C16H16Ag2F6N2O6S4 (P-1)
functional: r2SCAN+rVV10
4d-projected electron count per Ag site in the occupied bands: 9.8
mean energy of the filled silver 4d states measured from the valence band edge: -2.41 eV
2p-projected electron count per C site in the occupied bands: 2.7
mean energy of the filled carbon 2p states measured from the valence band edge: -5.71 eV
2p-projected electron count per O site in the occupied bands: 4.8
mean energy of the filled oxygen 2p states measured from the valence band edge: -4.01 eV

KTlBeBr₄ (P2₁/m, #11)
functional: r2SCAN+rVV10 shifted to the HSE06 gap
refractive index n (λ → ∞): 1.89
electronic contribution to the dielectric constant: 3.58
refractive index at 589 nm: 1.94
birefringence Δn at long wavelengths: 0.032
Δn at 589 nm: 0.037
reciprocal dispersive power: 27

Hf2Ni3Si4 (Cmce)
functional: DFT (r2SCAN)
avg. Bader vol. (Hf): 13.1 Å³
avg. Bader vol. (Ni): 12.7 Å³
avg. Bader vol. (Si): 13.8 Å³

TaRhB₂ (Pnma, #62)
functional: DFT (r2SCAN)
ρλ along the worst axis: 24.5 ×10⁻¹⁶ Ω m²